First-principles data

Within DD-PBE0 on HSE06 geometries, C on O's site next to Mg on Al's site in α-Al2O3 (R-3c) (charge -1, spin 1, about C1 symmetry, nucleus: Al with 5 O at 1.85 to 1.99 Å and 1 C at 2.07 Å, 2.07 Å from the atom with the most spin) (remark: the isotropic part lacks core polarization) is found to have a ²⁷Al Fermi contact coupling A_iso of 38.8 MHz and a b(²⁷Al) = (A_∥ − A_iso)/2 of 6.35 MHz.
Ga on Al's site next to Hf on Al's site in wurtzite AlN (P63mc) (charge 0, spin 1/2, about C1 symmetry, nucleus: Al with 4 N at 1.87 to 1.90 Å, 5.34 Å from the atom with the most spin) was studied in DD-PBE0 on HSE06 geometries (remark: the isotropic part lacks core polarization), where its ²⁷Al Fermi contact coupling A_iso equals 24.5 MHz and its b(²⁷Al) = (A_∥ − A_iso)/2 equals 1.20 MHz.